Computed values

[PBEsol] AgCMnSc2 (P4/mmm), [001]–[110] shear strain: +1.5%: computed band gap = 0.0 eV